DFT results

With PBE0-D3(BJ)/SMD//B3LYP-D4, we obtain for the Si–N bond-breaking reaction between HF and Si(NH2)2-NH in the Si3N4 model ring Si(NH2)2NH(SiH2NH) under aqueous conditions (extra explicit waters: 3, etchant: 1 M, mechanism: associative) (remark: this method missed its lab check; probably overstates the barrier, as another protonated group would leave first; ωB97M-V's Si-N barriers are far below those from measured etch rates) a Gibbs energy barrier at 25 °C (largest rise from the reactants or any minimum reached first) of 15.4 kJ/mol and a log10 of the Eyring rate per bond in s⁻¹ (25 °C, 1 mol/L of etchant) of 10.1. With PBE0-D3(BJ)/SMD//B3LYP-D4, we obtain for the aqueous cleavage of the Ga-O bond of Ga(OH)2(H2O)-OIn(OH)2(H2O) (a cluster model of an oxide of In, Ga, Zn or Sn, such as IGZO or ITO) by HF with H3O⁺ (pathway with the new ligand coordinating to the metal first, 3 additional explicit waters, preformed etchant complex at 1 mol/L) (remark: this method missed its lab check; the metal has fewer neighbors than in many solids, so may react far more easily than its film; the metal may hold too few waters; ωB97M-V's barriers on metals are below measured ones; forms with a further bridge, which can be much lower, were left out) a Gibbs energy barrier at 25 °C (largest rise from the reactants or any minimum reached first) of 49.3 kJ/mol and a log10 of the Eyring rate per bond in s⁻¹ (25 °C, 1 mol/L of preassociated etchant) of 4.2. Calculations on the aqueous cleavage of the Si-O bond of Si(CH3)3-OSi(OH)3 (a cluster model of a silylated oxide or low-k film) by water (helped by H2PO4⁻) (microsolvated by 3 additional H2O, c(etchant) = 1 mol/L, direct path without an adduct) with ωB97M-V/C-PCM//B3LYP-D4 (remark: this method missed its lab check) yield a Gibbs energy barrier at 25 °C (largest rise from the reactants or any minimum reached first) of 120.8 kJ/mol and a log10 of the Eyring rate per bond in s⁻¹ (25 °C, 1 mol/L of etchant) of -8.4. Calculations on Ge–H bond cleavage in Ge(OH)3-H by F⁻ in aqueous solution (associative alternative to the lowest reaction path identified, at 1 M etchant with 3 more explicit waters) with ωB97M-V/C-PCM//B3LYP-D4 (remark: this method missed its lab check; ωB97M-V's barriers for Ge and SiGe are far above those from measured etch rates) yield a Gibbs energy barrier at 25 °C (largest rise from the reactants or any minimum reached first) of 141.9 kJ/mol.